First-principles data

1. Ce2O3 (cerium oxide) (space group Ia-3, No. 206): r2SCAN+U E_f -3.79 eV/atom [observed: Ce2O3 (hexagonal, P-3m1): formation enthalpy -429.31 kcal/mol (298.15 K, oxygen bomb calorimetry)]
2. Ti-Nb-Pd compound TiNbPd2 (space group P4/mmm, No. 123): r2SCAN plasma energy ħω_p 5.93 eV, root-mean-square Fermi velocity 4.46 ×10⁵ m/s, ρ0λ product 6.71 ×10⁻¹⁶ Ω m², minimum unscreened plasma frequency 5.57 eV, max. plasma freq. 6.58 eV, product of resistivity and electron mean free path along the most favourable axis 5.87 ×10⁻¹⁶ Ω m²
3. Sr2TmWO6 (space group C2/m): r2SCAN+U magnitude of the W spin magnetic moment with spin-orbit coupling, excluding 4f moments 0.41 μB
4. Zr3Mn (space group P4/mmm): r2SCAN ε1 at 633 nm -6.9, imaginary part of the dielectric function at 633 nm 18
5. Nb-Pd-Pt compound Nb2PdPt3 (space group Pmm2, No. 25): r2SCAN atomic volume 15.8 Å³ per atom
6. Sr-In compound Sr3In2 (space group C2/c, No. 15): r2SCAN hyperbolic bandwidth 0.00 eV, average imaginary part of the interband relative permittivity (800–2500 nm) 30
7. C16H11N3 (space group P-1): r2SCAN+rVV10 minimum carbon–hydrogen bond distance d_min 1.08 Å, minimum carbon–nitrogen bond distance d_min 1.16 Å, minimum N–N interatomic distance 1.36 Å, minimum C–C interatomic distance 1.38 Å
8. Sc-Zr-Ru compound Sc2Zr3Ru2 (space group C2/m, No. 12): r2SCAN ε2^inter(0.5 eV) 78, ε2^inter(0.75 eV) 48, ε2^inter(1 eV) 39, ε2^inter(1.25 eV) 33, ε2^inter(1.5 eV) 27, ε2^inter(2 eV) 19
9. AgInSnSe4 (space group I-4): r2SCAN+rVV10 effective mass of holes in the a–b plane 0.76 m0, hole effective mass along c 0.89 m0
10. La-Y-Ag-Sn compound LaYAgSn (space group F-43m, No. 216): r2SCAN La-site μ_spin magnitude (incl. SOC) 0.21 μB, Y-site μ_spin magnitude (incl. SOC) 0.26 μB, total spin moment M_spin with spin–orbit coupling (SOC) 0.93 μB per formula unit
11. SnGe4O9 (space group C2, No. 5): r2SCAN (remark: elastically unstable) crystallographic density Dx 5.13 g cm⁻³
12. ordered NiI1.5Br0.5 (space group C2/m, No. 12): r2SCAN+U+rVV10 E_f -0.37 eV/atom
13. Y-Mg-Ag-Au compound Y4MgAg2Au (space group R-3m, No. 166): r2SCAN plasma energy ħω_p 3.64 eV, root-mean-square Fermi velocity 4.22 ×10⁵ m/s, ρ0λ product 16.4 ×10⁻¹⁶ Ω m², minimum unscreened plasma frequency 3.33 eV, max. plasma freq. 3.78 eV, product of resistivity and electron mean free path along the most favourable axis 15.4 ×10⁻¹⁶ Ω m²
14. NaTlPb2Br6 (sodium thallium lead bromide) (space group R3, No. 146): r2SCAN+rVV10 mean net atomic charge of Na from Bader analysis 0.88 e, mean net atomic charge of Tl from Bader analysis 0.69 e, mean net atomic charge of Pb from Bader analysis 1.22 e, mean net atomic charge of Br from Bader analysis -0.67 e
15. CsRb2PuI8 (cesium rubidium plutonium iodide) (space group P2/m, No. 10): r2SCAN+U number of electrons in occupied 5p states per Cs atom 6.0, occupied Cs 5p band center relative to the Fermi level -7.93 eV, number of electrons in occupied 4p states per Rb atom 6.0, occupied Rb 4p band center relative to the Fermi level -10.41 eV, number of electrons in occupied 6d states per Pu atom 2.3, number of electrons in occupied 5f states per Pu atom 5.1
16. Mg2AuGe (magnesium gold germanide) (space group P4/mmm, No. 123): r2SCAN density of states at the Fermi level with spin-orbit coupling 0.32 per eV per atom